DFT results

Formula & Case & Functional & Remark & Core-level Mg 2p3/2 binding-energy shift (relative to the substrate's own line) [eV] \\
\hline
clean (100) surface of MgO & surface Mg atom (bonded to 5 O, and to O of the adsorbate; 0.1 Å above the adsorbate-free surface's top heavy atom; one of 2 alike) beside intact adsorbed acetylacetone (enol), adsorbate coverage of 0.71 per nm² & HSE06 ΔSCF on r²SCAN+rVV10 geometries & at best metastable, as a reacted form is lower & 0.63 \\